Computed values

When Si-Sn bond breaking by OH⁻(aq) in SiGeSn modeled as a Si(OH)$_{3}$-SnH$_{3}$ cluster (3 added explicit waters, c(etchant) = 1 mol/L, along the associative path) is calculated with ωB97M-V/SMD//B3LYP-D4 (remark: this method missed its lab check), the G$_{rel}$ of the product complex (25 °C, reference: infinitely separated reactants) is -103.8 kJ/mol.
We ran ωB97M-V/SMD//B3LYP-D4 on the reaction of the F⁻ anion with the silicon nitride model compound Si(NH$_{2}$)$_{2}$F-NHSiH$_{3}$ to break the Si–N bond under aqueous conditions (4 added explicit waters, c(etchant) = 1 mol/L, along the associative path) (remark: this method missed its lab check) and found that its Gibbs free energy of the third intermediate (adduct) relative to the separated reactants at 25 °C is 22.6 kJ/mol, its ΔG for forming the fourth intermediate, an adduct, from the isolated reactants at 25 °C is 40.4 kJ/mol, its ΔG(TS5, Si-N breaking) at 25 °C relative to separated reactants is 51.7 kJ/mol and its G$_{rel}$ of the product complex (25 °C, reference: infinitely separated reactants) is -22.9 kJ/mol.
We ran optB88-vdW on rev-vdW-DF2 geometries on an ordered monolayer of the alkyne C8H6 (Si-H* + R-C≡CH → Si-CH=CHR*, R = phenyl) on (100)-oriented silicon (2x1 reconstruction, each dimer atom passivated by one hydrogen atom) (coverage 3.38 molecules nm⁻², 2 per surface cell) (remark: this kind of calculation missed its lab check; such changes were mostly too negative) and found that its work function shift ΔΦ on coating (vacuum-level step, excluding band bending) is -0.88 eV.
We ran r2SCAN+rVV10 on the reaction OH* + MeSO3H → O3SMe* + H2O (surface group's replacement) on MgO(111) hydroxylated to 13.1 bridging OH per nm² (0.91 nm² simulation cell) and found that its r(Mg-O), bond formed, in the product geometry is 2.23 Å.
We ran r2SCAN on an O atom (bonded to 2 In and 2 Zn; 3.77 Å from the defect) at interstitial H (charge -1; as a hydroxyl; nearest metals Zn at 2.3 Å, Zn at 2.3 Å, Zn at 2.5 Å, In at 2.6 Å and Ga at 2.7 Å) in amorphous In-Ga-Zn-O (In:Ga:Zn = 5:1:6) (remark: not checked against measurements; a learned potential made the glass; it may ionize in a larger cell; metals trap two of the electrons, and in HSE06 such forms are almost never as stable as charge +1; includes a lasting rearrangement of the glass; without the cell's charged background, about 0.2 eV higher per unit of positive charge; with the core hole its sign may differ) and found that its initial-state O 1s core-level binding energy shift relative to the O average in the defect-free film is -0.01 eV and its initial-state ΔBE(O 1s) vs. the same atom without the defect is 0.08 eV.
We ran r2SCAN+rVV10 on a single Mo adatom on Ru(0001) with Au in a quarter of its top layer (remark: the program warned about an electronic state; the slab's magnetism may be an artefact; the added element's arrangement is assumed) and found that its energy change on exchange with a surface atom is -0.942 eV.
When the band of the antisymmetric N-H stretch of weakly hydrogen-bonded NH2 bonded to Si (2 modes per cell) at the reacting site after the step N-H* + Si(nPr)Cl3 → N-Si(nPr)Cl2* + HCl on β-Si$_{3}$N$_{4}$(0001) with NH$_{2}$ and NH coverages of 6.0 and 6.0 nm⁻² (slab model with a cell area of 1.5 nm²) is calculated with r2SCAN+rVV10 (remark: such values missed their lab check in r2SCAN+rVV10; the product may have lower forms), the harmonic band position averaged over modes with intensities as weights is 3603 cm^-1 and the ω$_{harm}$ (D in place of H) is 2656 cm^-1.
When the gas-phase reaction SiMe3(OtBu) → SiMe3 + OtBu is calculated with a collision-limit estimate on PBE0-D3(BJ) (remark: not checked against measurements), the upper-limit estimate of log10(k$_{∞}$ / s⁻¹) at T = 200 °C is -31.4, the upper-limit estimate of log10(k$_{∞}$ / s⁻¹) at T = 300 °C is -22.5 and the upper-limit estimate of log10(k$_{∞}$ / s⁻¹) at T = 400 °C is -16.2.
We ran r2SCAN + transition-state theory with a kT/h prefactor on oxygen vacancy (V_O) close to the interface between amorphous SiO$_{2}$ and amorphous InGaZnO$_{4}$ (model 2) (6.6 Å into the amorphous InGaZnO4 from interface 1, total charge +1, reaction: H in the O vacancy → the vacancy + H on a nearby anion) (remark: one path at one site in one model; not checked against measurements) and found that its common logarithm of the forward rate coefficient in s⁻¹, with zero-point correction, at 125 °C is -4.0 and its common logarithm of the forward rate coefficient in s⁻¹, with zero-point correction, at 400 °C is 3.1.
When a shorted capacitor of wurtzite Al0.67Sc0.33N (0001) between Al(111) electrodes (8 cation planes thick, ordered alloy with zigzag chains of the rarer cation, fcc Al strained to fit the film, abrupt single-domain model, with 1 N removed and 1 O added for each outermost cation at its top interface, polarized toward the top interface, at the interface that the polarization points away from) is calculated with r2SCAN+rVV10 (remark: not checked against measurements; an electrode reconstructed), the distance along the interface normal from the film's last cations to the 1st electrode layer is 2.56 Å, the Δz$_{buckling}$ (first electrode layer) is 0.89 Å, the QTAIM charge per unit area on the closer half of the electrode is 5.21 e/nm², the average Bader charge per N atom in the film's outermost N layer is -2.29 e and the z(outermost N) − z(outermost cations) in the film (z pointing outward) is 0.54 Å.
We ran LDA on a (110)-oriented SrTiO$_{3}$/BaZrO$_{3}$ perovskite superlattice (3:1 cation layers per repeat, no external stress) (remark: not checked against measurements) and found that its ΔE$_{f}$ w.r.t. 0.75 SrTiO$_{3}$ + 0.25 BaZrO$_{3}$ (both perovskite) is 130.9 meV per formula unit.
When the Σ21 (4-21)[11-2] symmetric tilt grain boundary in bcc W is calculated with r2SCAN, the distance from the center of the largest interstitial hole to the nearest nucleus is 2.25 Å.
When the gas-phase DEA reaction B(SiCl$_{3}$)Cl$_{2}$ + e⁻ → B(SiCl$_{3}$)Cl⁻ + Cl is calculated with PBE0-D3(BJ)//ωB97X-D3(BJ) (remark: not checked against measurements; a ground state's spin is unsure), the 0 K thermochemical threshold energy is 3.12 eV.
When C$_{2}$H$_{2}$ on hydroxylated α-quartz SiO$_{2}$(0001) with 9.7 geminal (Q2) silanols per nm² (coverage 0.70 × 10¹⁴ cm⁻², molecular state) is calculated with HSE06-D3//r2SCAN+rVV10 (remark: the same calculation in r2SCAN+rVV10 missed its lab check), the adsorption energy E$_{ads}$ (negative = exothermic) is -0.24 eV.
When one Ar atom in amorphous hydrogenated silicon with 10 at.% hydrogen content (simulated as H$_{12}$Si$_{108}$) is calculated with PBE0-D3(BJ) on r2SCAN+rVV10 geometries (remark: not checked against measurements; a learned potential made the glass), the permeation energy barrier ΔE$_{perm}$ (top of the easiest pathway through the glass, with the free gas as zero), median value for 5 cells is 3.88 eV and the median percolation barrier for diffusion through 5 glass cells, each measured from its deepest site is 4.09 eV.
We ran HSE06 on wurtzite-structure Al$_{0.67}$Sc$_{0.33}$N with 12.5% of its cation sites occupied by In (0 GPa, Al$_{26}$Sc$_{16}$In$_{6}$N$_{48}$ quasirandom supercell, single configuration, one polar domain) (remark: not checked against measurements) and found that its C11 is 294 GPa, its C12 is 143 GPa, its C13 is 127 GPa, its C33 is 210 GPa and its C44 is 94 GPa.
We ran HSE06 ΔSCF on r2SCAN geometries on a Ga atom (with a share of the trapped electrons; neighbours O at 1.81, 1.85 and 1.93 Å; nearest metal In at 2.67 Å; 1.91 Å from the defect) at an O vacancy (charge 0; the missing O was bonded to 3 In and 1 Ga; nearest metals In at 1.8 Å, Ga at 1.9 Å, In at 2.6 Å, In at 3.4 Å and In at 3.6 Å) in amorphous In-Ga-Zn-O (In:Ga:Zn = 2:1:1) (remark: not checked against measurements; a learned potential made the glass) and found that its ΔBE(Ga 2p) relative to the Ga mean in the defect-free film is -0.59 eV.
We ran r2SCAN+rVV10 on B-doped layered hexagonal Al$_{0.67}$Sc$_{0.33}$N (8.33% of cation sites, layers held flat) (wz (0001) in-plane lattice, ε$_{∥}$ = -3%, 1 SQS, Al$_{28}$Sc$_{16}$B$_{4}$N$_{48}$) and found that its effective CN of Al is 3.4, its mean bond length of aluminum atoms is 1.814 Å, its effective CN of Sc is 3.9, its mean bond length of scandium atoms is 2.023 Å, its effective CN of B is 2.9 and its mean bond length of boron atoms is 1.466 Å.
We ran r2SCAN-D4//ωB97X-D3(BJ) on the vapor-phase elimination of atomic H from GeH$_{3}$Cl to give GeH$_{2}$Cl (remark: not checked against measurements) and found that its dissociation energy at 0 K is 3.38 eV.
We ran RPBE + a wind-force scattering model on the Al solute–vacancy exchange jump into a neighboring Ta site of cubic elemental tantalum in Im$\bar{3}$m, no. 229 (2.86 Å hop along (0.5, 0.5, 0.5) in fractional coordinates) (remark: the same calculation in r2SCAN missed its lab check; its sign is often wrong in transition metals) and found that its electromigration wind-force coefficient K, Z*$_{wind}$ × ρ, with j parallel to the jump vector (negative = force in the direction of electron flow) is 74 μΩ-cm.
We ran PBEsol on polar o-HfO$_{2}$ with 3.12% of the cations replaced by Sr and 1.56% of the O sites left vacant as compensation (coherent with the (001) plane of the polar phase at -1% biaxial strain, in its own most stable orientation, one SQS supercell (Hf$_{31}$SrO$_{63}$)) (remark: not checked against measurements) and found that its shortest pseudocubic lattice parameter is 4.973 Å, its middle pseudocubic lattice parameter is 5.099 Å and its largest pseudocubic lattice parameter is 5.188 Å.
We ran ωB97X-D3(BJ) on gaseous Ir(thd)(CO)2⁻ (doublet, anion of: dicarbonyl(2,2,6,6-tetramethyl-3,5-heptanedionato)iridium) and found that its center–ligand internuclear distance R(Ir–O) is 2.018 Å, its center–ligand internuclear distance R(Ir–C) is 1.835 Å, its bond angle ∠(C–Ir–C) is 91 deg, its narrowest C–Ir–O angle is 90 deg, its largest ∠C–Ir–O is 179 deg and its bond angle ∠(O–Ir–O) is 89 deg.
We ran r2SCAN-D4/SMD//B3LYP-D4 on Ge–Si oxidation by H$_{2}$O$_{2}$(aq) in SiGe modeled as the GeH(GeH$_{3}$)(SiH$_{3}$)-SiH$_{3}$ cluster (1 M etchant, +3 explicit H2O, multi-step oxidation) (remark: this method missed its lab check; the change with temperature is unreliable; ωB97M-V's barriers for Ge and SiGe are far above those from measured etch rates) and found that its common logarithm of the transition-state theory (TST) rate per bond per second in 1 molar etchant at 80 °C is -4.3.
When the Al vacancy at the intrinsic stacking fault on (111) in Al in Fm-3m is calculated with r2SCAN (VASP), the defect relaxation volume away from the fault, in the bulk-like region is -3.4 Å^3.
We ran ωB97M-V/SMD//B3LYP-D4 on B–O bond scission by F⁻(aq) in the B(OH)$_{2}$–OSi(OH)$_{3}$ cluster model of borosilicate glass (3 additional explicit waters, etchant concentration 1 mol/L, associative mechanism, alternative to the lowest-energy path located) (remark: this method missed its lab check) and found that its ΔG‡ at 25 °C (maximum rise in G from the reactants or any prior minimum) is 75.1 kJ/mol.
When gaseous As(SiH3) (name: (silyl)arsenic) is calculated with PBE0-D3(BJ)//ωB97X-D3(BJ) (remark: not checked against measurements), the vertical ionization energy is 9.17 eV, the adiabatic ionization energy (AIE) including structural rearrangement of the cation is 8.27 eV, the vertical EA is 1.41 eV, the adiabatic electron affinity (AEA) is 1.55 eV and the first VDE of the corresponding monoanion is 1.64 eV.
We ran PBEsol (partly with r2SCAN force constants) + T-matrix and Boltzmann transport on Zr on Zn's site in ZnInGaO4 in R3m (ordered model, charge +2, no free-carrier scattering, 1e20 defects/cm³) (remark: the same calculation in r2SCAN missed its lab check on dopants that give free carriers; the defect's scattering is probably a little low; the real, disordered material conducts heat much less well) and found that its average inverse relaxation time for phonon-defect scattering at 0.5 THz is 0.018 ns⁻¹, its average inverse relaxation time for phonon-defect scattering at 1 THz is 0.26 ns⁻¹, its average inverse relaxation time for phonon-defect scattering at 1.5 THz is 1.6 ns⁻¹, its average inverse relaxation time for phonon-defect scattering at 2 THz is 9.4 ns⁻¹, its average inverse relaxation time for phonon-defect scattering at 3 THz is 34 ns⁻¹ and its average inverse relaxation time for phonon-defect scattering at 4 THz is 31 ns⁻¹.
When Si at the Ga position in gallium monophosphide (best-case growth conditions for incorporation, μ_Si = -0.25 eV and μ_Ga = -0.94 eV with the elemental standard states as zero) is calculated with r2SCAN with HSE06 band edges (remark: not checked against measurements), the ΔE$_{f}$(q = +1) with the Fermi energy at the VBM is -0.82 eV, the ΔE$_{f}$(q = -1) with the Fermi energy at the VBM is 3.67 eV and the midgap formation energy is 0.31 eV.
We ran r2SCAN-D4//ωB97X-D3(BJ) on the gas-phase DEA reaction InFI + e⁻ → InI⁻ + F (remark: not checked against measurements) and found that its 0 K thermochemical threshold energy is 2.30 eV.
When a Ga atom (neighbours O at 1.85, 1.87 and 1.89 Å; H at 1.56 Å; nearest metal In at 2.83 Å; 1.56 Å from the defect) at an O vacancy holding one H (charge -1; as H on metal; the missing O was bonded to 1 Ga and 3 Zn; nearest metals Ga at 1.7 Å, Zn at 2.0 Å, Zn at 2.5 Å, Zn at 2.6 Å and Zn at 3.3 Å) in amorphous In-Ga-Zn-O (In:Ga:Zn = 1:1:4) is calculated with r2SCAN (remark: such values missed their lab check; a learned potential made the glass; it may ionize in a larger cell; metals trap two of the electrons, and in HSE06 such forms are almost never as stable as charge +1; includes a lasting rearrangement of the glass), the nuclear quadrupole coupling constant C_Q of ⁷¹Ga is -24.1 MHz and the quadrupolar asymmetry parameter η$_{Q}$ is 0.40.
We ran HSE06-D3(BJ)//r2SCAN+rVV10 on the reaction SiH3* + H* → SiH2* + H2(g) (elimination from an adsorbed fragment; the group's H leaves with the other site's H, and its Si atom bonds to that site) at two neighbouring top atoms (Si-SiH3 and Si-H) on otherwise H-covered 4H-SiC(0001) (0.98 nm² cell) (remark: its k-points omit Γ, so the gap may be too wide) and found that its position of the reacted slab's lowest empty electronic state relative to E$_{vac}$ after release of any product gas is -2.80 eV.
When a Zn atom (bonded to 4 O; 2.55 Å from the defect) at interstitial H (charge -1; as a hydroxyl; nearest metals Ga at 2.4 Å, Zn at 2.5 Å, In at 3.1 Å, Ga at 3.4 Å and Zn at 3.7 Å) in amorphous In-Ga-Zn-O (In:Ga:Zn = 1:3:2) is calculated with LAK on r2SCAN geometries (remark: such values missed their lab check; a learned potential made the glass; it may ionize in a larger cell; metals trap two of the electrons, and in HSE06 such forms are almost never as stable as charge +1), the zinc-67 quadrupolar coupling C_Q is 16.8 MHz.